Calculated properties

GaZn2Hf2 [Cmmm, no. 65]; r²SCAN; DOS at EF with SOC 0.39 per eV per atom
IrRuCoNb [Pmmm, no. 47]; r²SCAN; DOS at EF with SOC 0.66 per eV per atom; cohesive energy including spin-orbit coupling 6.18 eV/atom
Ni5FeSb [P4/mmm, no. 123]; r²SCAN; DOS at EF with SOC 0.61 per eV per atom
Hf4SiC2Sb [P-6m2, no. 187]; r²SCAN; DOS at EF with SOC 0.43 per eV per atom